Computed values

Y3Pd3Ag2 in P63/mcm; HSE06; DOS near E_F (about ±0.4 eV) 0.507 states/eV per atom
monoclinic TaNb₃Ni₂Si₄ (tantalum niobium nickel silicide) in Cm; BLYP; DOS near E_F (about ±0.4 eV) 0.343 states/eV per atom
cubic Nb-Ru-Co compound NbRuCo₄ in F4̄3m, point defect Cu_Co, sublattice concentration 1/16; HSE06 (remark: doubtful: the cells may be in different spin or electronic states, so their differences needn't come from the stated change); DOS near E_F (about ±0.4 eV) 0.377 states/eV per atom; degree of spin polarisation around E_F -49.16 %; total magnetic moment per cell 33.7 Bohr magnetons; largest single-site spin moment (m_max) 2.246 Bohr magnetons
beta-molybdenum digermanide in I4/mmm, point defect Re_Ge, sublattice concentration 1/18; OFR2; DOS near E_F (about ±0.4 eV) 0.397 states/eV per atom